Simulation summary

compound & system & theory & remark & result \\
\hline
Si(100)-(2×1), with one H on each dimer atom & C atom (in C7H10Ru; bonded to 3 C and Ru) of the adsorbed product of the step Si-H* + Ru(EtCp)(dmpd) → Si-Ru(EtCp)* + Hdmpd (dmpd = 2,4-dimethylpentadienyl), coverage 0.85 per nm² & HSE06 ΔSCF on r2SCAN+rVV10 geometries & its lab check passed, but had no case like this; the product may have lower forms; less sure, as electrons probably drifted into a level that the hole pulls down & C 1s binding energy (referenced to the vacuum level of the adsorbate-free surface, calibrated to one measured line) 289.91 eV \\
bare, unpassivated NiSi(010) (space group No. 62, Pnma setting, b shortest) & C atom (bonded to 3 H and Al, and to Ni of the surface) of intact adsorbed AlMe2Cl, areal coverage of 0.89 per square nanometer & r2SCAN ΔSCF on r2SCAN+rVV10 geometries & its lab check passed, but had no case like this; the thin slab distorts; the surface is metastable, as it has a lower form; at best metastable, as a reacted form is lower & C 1s binding energy (referenced to the Fermi level, calibrated to one measured line) 283.58 eV \\
Ru(0001), with a quarter layer of O in hcp hollows (2×2) & C atom (in CF; bonded to F, and to 3 Ru of the surface) of reacted CF2 (split into CF (on Ru) and F (on Ru)), coverage 0.99 per nm² & RPBE ΔSCF on r2SCAN+rVV10 geometries & its lab check passed, but had no case like this; other products may be lower & C 1s binding energy (referenced to the Fermi level, calibrated to one measured line) 285.01 eV \\
dried amorphous SiO2, with strained, exposed Si and 1.4 free OH per nm² & C atom (bonded to 3 H and O) of intact adsorbed Hf(MeCp)2Me(OMe), coverage 0.69 per nm² & HSE06 ΔSCF on r2SCAN+rVV10 geometries & its lab check passed, but had no case like this; one small patch, and a learned potential made the glass; the surface is metastable, as it has a lower form & C 1s binding energy (referenced to the vacuum level of the adsorbate-free surface, calibrated to one measured line) 291.96 eV \\
monoclinic HfO₂(001) hydroxylated to 7.6 bridged OH groups/nm² & C atom (in C5H7O2; bonded to O and 2 C; one of 2 alike) of reacted acetylacetone (enol) (split into C5H7O2 (on Hf) and H (on O)), areal coverage of 0.95 per square nanometer & r2SCAN ΔSCF on r2SCAN+rVV10 geometries & its lab check passed, but had no case like this; other products may be lower & C 1s binding energy (referenced to the vacuum level of the adsorbate-free surface, calibrated to one measured line) 291.86 eV \\
bare Pt(111) slab & C atom (in C9H9O3Ru; bonded to O and Ru, and to Pt of the surface; one of 2 alike) of the adsorbed product of the step Ru(dmbd)(CO)3 → C9H9O3Ru* + H* (Ru(dmbd)(CO)3 dissociates at a C-H bond of one of the diene's methyls; dmbd = 2,3-dimethylbutadiene), areal coverage of 0.94 per square nanometer & r2SCAN ΔSCF on r2SCAN+rVV10 geometries & its lab check passed, but had no case like this; the program warned about the relaxation's electronic state; the product may have lower forms & C 1s binding energy (referenced to the Fermi level, calibrated to one measured line) 285.77 eV \\
amorphous Si3N4 with 4.3 NH2 and 4.3 NH per nm² & C atom (in C6MoO6; bonded to O and Mo; 2.2 Å above the adsorbate-free surface's top heavy atom; one of 4 alike) of reacted Mo(CO)6 (turned into C6H2MoNO6 (with NH2 from the slab, on Si)), coverage 0.86 per nm² & PBEsol ΔSCF on r2SCAN+rVV10 geometries & its lab check passed, but had no case like this; one small patch, and a learned potential made the glass; the surface is metastable, as it has a lower form; other products may be lower & C 1s binding energy (referenced to the vacuum level of the adsorbate-free surface, calibrated to one measured line) 290.74 eV \\
clean (110)-oriented RuAl surface & C atom (bonded to 2 H, N and C) of intact adsorbed HNEtMe, areal coverage of 1.00 per square nanometer & PBEsol ΔSCF on r2SCAN+rVV10 geometries & its lab check passed, but had no case like this & C 1s binding energy (referenced to the Fermi level, calibrated to one measured line) 286.15 eV \\
bare Rh(111) slab & C atom (in C2H6In; bonded to 3 H and In; one of 2 alike) of the adsorbed product of the step InMe3 → InMe2* + Me*, areal coverage of 1.01 per square nanometer & PBEsol ΔSCF on r2SCAN+rVV10 geometries & its lab check passed, but had no case like this; the product may have lower forms & C 1s binding energy (referenced to the Fermi level, calibrated to one measured line) 282.88 eV \\
non-crystalline InGaZnO₄ carrying 6.9 OH per nm² of surface & C atom (in CH3; bonded to 3 H, and to Ga of the surface) of reacted AlMe3 (split into C2H6Al (on O) and CH3 (on Ga)), areal coverage of 0.86 per square nanometer & HSE06 ΔSCF on r2SCAN+rVV10 geometries & its lab check passed, but had no case like this; one small patch, and a learned potential made the glass; the surface is metastable, as it has a lower form; other products may be lower & C 1s binding energy (referenced to the vacuum level of the adsorbate-free surface, calibrated to one measured line) 288.56 eV \\
bare Ir(111) & C atom (bonded to O and S, and to Ir of the surface) of intact adsorbed COS, coverage 0.98 per nm² & RPBE ΔSCF on r2SCAN+rVV10 geometries & its lab check passed, but had no case like this; at best metastable, as a reacted form is lower & C 1s binding energy (referenced to the Fermi level, calibrated to one measured line) 286.27 eV \\
gaseous 1,4-di-tert-butyl-1,4-diazabutadiene (tBu-dad) & C atom (bonded to 3 H and C; one of 6 alike), isolated molecule & HSE06 ΔSCF on r2SCAN+rVV10 geometries & - & C 1s photoelectron peak position on a vacuum-referenced binding-energy scale calibrated with one experimental line 290.21 eV; carbon 1s core-electron binding energy shift (ΔCEBE) from C bonded to 4 H in gaseous CH₄ -0.63 eV \\
hydroxylated alpha-phase Al₂O₃ (0001) with 15.3 × 10¹⁴ bridging OH groups per cm² & C atom (bonded to 2 O and C) of intact adsorbed CF3COOH, areal coverage of 0.73 per square nanometer & r2SCAN ΔSCF on r2SCAN+rVV10 geometries & its lab check passed, but had no case like this; partly dissociated, with a bond stretched by over 18%; less sure, as electrons probably drifted into a level that the hole pulls down & C 1s binding energy (referenced to the vacuum level of the adsorbate-free surface, calibrated to one measured line) 293.61 eV \\
TiSi₂(001) (Strukturbericht C54, clean surface) & C atom (bonded to 3 H and C) of intact adsorbed EtCOOH, areal coverage of 0.64 per square nanometer & PBEsol ΔSCF on r2SCAN+rVV10 geometries & its lab check passed, but had no case like this; the thin slab distorts; the surface is metastable, as it has a lower form; a bond of the surface opens & C 1s binding energy (referenced to the Fermi level, calibrated to one measured line) 285.33 eV \\
unpassivated germanium (100) in the p(2×2) tilted-dimer structure & C atom (in CH3; bonded to 3 H, and to Ge of the surface) of reacted AlMe3 (split into C2H6Al (on Ge) and CH3 (on Ge)), areal coverage of 0.78 per square nanometer & PBEsol ΔSCF on r2SCAN+rVV10 geometries & its lab check passed, but had no case like this; other products may be lower & C 1s binding energy (referenced to the vacuum level of the adsorbate-free surface, calibrated to one measured line) 288.59 eV \\
gaseous toluene & C atom (bonded to 3 C), isolated, in vacuum & RPBE ΔSCF on r2SCAN+rVV10 geometries & - & C 1s photoelectron peak position on a vacuum-referenced binding-energy scale calibrated with one experimental line 290.27 eV; carbon 1s core-electron binding energy shift (ΔCEBE) from C bonded to 4 H in gaseous CH₄ -0.57 eV \\